Simulation summary

r2SCAN+rVV10 run on w-Al₀.₆₇Sc₀.₃₃N(0001) capacitor (Mo(110) electrodes, shorted, V = 0), 8 cation planes thick, ordered alloy with zigzag chains of the rarer cation, bcc Mo strained to fit the film, abrupt single-domain model, with 1/3 N added for each outermost cation at its top interface, polarized away from the top interface, planes counted from the interface that the polarization points away from (remark: not checked against measurements; an electrode reconstructed) finished: mean cation Bader charge in cation plane 1 = 2.19 e, mean cation Bader charge in cation plane 2 = 2.23 e, mean cation Bader charge in cation plane 3 = 2.23 e, mean cation Bader charge in cation plane 4 = 2.23 e, mean cation Bader charge in cation plane 5 = 2.23 e, mean cation Bader charge in cation plane 6 = 2.23 e